Compound, Case, Method, Remark, "Nearest-neighbor distance of the O atom, to Ti [Å]", QTAIM atomic charge of O [e]
interstitial O in a stack of monoclinic HfO2(010) between TiN(001) electrodes with 7.5 more O per nm², "in the electrode's outer plane at interface 1, 9.4×10¹³ per cm²", r2SCAN meta-GGA, one site in one model; the defect moves or rebonds away from this site, 1.98, -1.29